{"compound": "(001) surface of anatase (I41/amd) TiO2", "system": "bare, lowest termination found", "method": "r2SCAN+rVV10", "remark": "not checked against measurements", "surface energy [J/m²]": 1.36}
{"compound": "the (211) surface of antipolar orthorhombic (Pbca) ZrO2", "system": "long axis a, with water at a chemical potential of -1.5 eV from a free molecule's energy at 0 K, lowest termination found", "method": "r2SCAN+rVV10", "remark": "this method missed its lab check", "surface energy [J/m²]": 1.48}